{"compound": "MgIn3Ga2O8", "space_group": "Imm2", "method": "HSE06 hybrid DFT", "remark": "doubtful: it includes the strain energy of another functional's geometry", "mixing energy relative to MgGa5O8 and MgIn5O8 in the F-43m structure [meV atom⁻¹]": 16.90}
{"compound": "MgInGa4O8", "space_group": "F-43m", "method": "HSE06 hybrid DFT", "remark": "doubtful: it includes the strain energy of another functional's geometry", "mixing energy relative to MgGa5O8 and MgIn5O8 in the F-43m structure [meV atom⁻¹]": -2.111}